First-principles data

1. a shorted capacitor of polar (Pca21) Hf0.5Zr0.5O2 (001) between Mo(110) electrodes, 8 cation planes thick, ordered alloy, bcc Mo strained to fit the film, abrupt single-domain model, polarization counted from cubic fluorite, with Mo in place of all the outermost cations and 1 O added for each outermost cation at its top interface, polarized toward the top interface, at the interface that the polarization points toward: r2SCAN+rVV10 (remark: not checked against measurements; the film reconstructed here) distance from the film's outermost cations to the electrode's first plane 2.68 Å, buckling of the electrode's first plane 0.33 Å, Bader charge of the nearer half of the electrode 7.21 e/nm², mean Bader charge of the film's outermost O -1.03 e, greatest height of the film's O beyond its outermost cations 1.51 Å